{"compound": "HgZn₄Se₅", "space_group": "R3m", "method": "HSE06+D3", "calculated band gap E_g [eV]": 1.33}